{"compound": "intermetallic Ti2V3Mn", "space_group": "R-3m, rhombohedral", "method": "r²SCAN+rVV10", "mean density of states in a window of roughly ±0.2 eV centred on EF [states/eV per atom]": 1.183}
{"compound": "yttrium zirconium arsenide Y2ZrAs3", "space_group": "I4/mmm, tetragonal", "method": "r²SCAN", "remark": "without LO-TO splitting", "highest-frequency Γ mode without LO–TO splitting [cm^-1]": 224}
{"compound": "Cs3AuCl2", "space_group": "I4/mmm", "method": "MACE-MPA-0 (machine-learned potential)", "elastic stiffness c44 [GPa]": 2.93, "polycrystalline Poisson's ratio ν (Hill average)": 0.316, "longitudinal sound speed in the polycrystalline material [km/s]": 2.059, "polycrystalline transverse sound velocity [km/s]": 1.067, "elastic Debye temperature θD [K]": 99.84}
{"compound": "K2RuO2F", "space_group": "P-3m1", "method": "HSE", "largest single-site spin moment (m_max) [μ_B]": 0.766}
{"compound": "lithium yttrium iodide LiYI4", "space_group": "C2/m, monoclinic", "method": "GAM", "remark": "doubtful", "CBM effective mass [m₀]": 1.17}
{"compound": "Zr4Hf4SiGe3", "space_group": "I4mm, tetragonal", "system": "using the Zr4Ti4SiGe3 cell parameters", "method": "HSE", "calculated bandgap energy [eV]": 0.0}
{"compound": "Sr3CaPt6Cu2", "space_group": "R3m", "method": "r²SCAN", "ΔEf [eV atom⁻¹]": -0.8}
{"compound": "MnGa2S2O2", "space_group": "C2, monoclinic", "method": "AM05", "remark": "not the ground state", "net magnetization [μ_B/atom]": 0.7}
{"compound": "hafnium vanadium titanium sulfide HfVTi2S8", "space_group": "P3m1, trigonal", "method": "r²SCAN", "remark": "doubtful: it includes the strain energy of another functional's geometry", "ΔEf [eV atom⁻¹]": -1.4}
{"compound": "intermetallic ScTiRe4", "space_group": "F-43m, cubic", "system": "using the ScTiMn4 cell parameters", "method": "PET-OMat-S (machine-learned potential)", "lowest ω_opt(Γ) (< 0 if imaginary) [cm^-1]": 97.21}
{"compound": "silver tantalum selenide AgTaSe3", "space_group": "Cmcm, orthorhombic", "method": "BLYP", "mean density of states in a window of roughly ±0.2 eV centred on EF [states/eV per atom]": 0.059}
{"compound": "1T-HfSe2", "space_group": "P-3m1", "system": "at 1 GPa", "method": "r²SCAN+D3(BJ)", "V/N [Å^3/atom]": 24}
{"compound": "CaFeOS", "space_group": "P21, monoclinic", "system": "under biaxial strain of +2.4% in the (100) plane, other dimensions fixed", "method": "HISS", "net magnetization [μ_B/atom]": 0.0}
{"compound": "PbGe2", "space_group": "I41/amd", "method": "PET-MAD-S 1.6 (machine-learned potential)", "B0 [GPa]": 51}
{"compound": "RbSnInBr4Cl2", "space_group": "C2, monoclinic", "system": "biaxial ε∥ = -2.4%, (001) plane", "method": "r²SCAN+D3(BJ)", "calculated smallest direct gap [eV]": 2.688}
{"compound": "tantalum iron cobalt silicide TaFeCoSi", "space_group": "F-43m, cubic", "method": "GGA-PBEsol", "ΔEf [eV atom⁻¹]": -0.5}
{"compound": "hafnium palladium antimonide Hf2PdSb3", "space_group": "P-4m2, tetragonal", "method": "WC", "mean density of states in a window of roughly ±0.2 eV centred on EF [states/eV per atom]": 0.543}
{"compound": "gallium aluminum arsenide GaAl2As3", "space_group": "C222, orthorhombic", "system": "using the GaAl2P3 cell parameters", "method": "r²SCAN", "mean distance to the closest neighbouring atom [Å]": 2.366, "⟨d⟩ from the As site to its 4 NNs [Å]": 2.367}
{"compound": "CdBeSSe", "space_group": "Cm, monoclinic", "method": "GGA-PBEsol", "remark": "without LO-TO splitting", "highest-frequency Γ mode without LO–TO splitting [cm^-1]": 522}
{"compound": "Ca2Cu2PAs", "space_group": "P-6m2", "method": "DFT-LDA", "mean density of states in a window of roughly ±0.2 eV centred on EF [states/eV per atom]": 0.167}
{"compound": "BaMgSiSn2", "space_group": "I-4m2, tetragonal", "method": "TASK", "mean density of states in a window of roughly ±0.2 eV centred on EF [states/eV per atom]": 0.221}
{"compound": "intermetallic La2ScAg3", "space_group": "P4/mmm, tetragonal", "method": "HSE", "remark": "without LO-TO splitting", "highest-frequency Γ mode without LO–TO splitting [cm^-1]": 170}
{"compound": "rubidium indium bromide RbInBr3", "space_group": "Imm2, orthorhombic", "method": "r²SCAN", "V/N [Å^3/atom]": 41}
{"compound": "tungsten vanadium silicide WV2Si6", "space_group": "C222, orthorhombic", "method": "GGA-PBEsol", "B0 [GPa]": 203}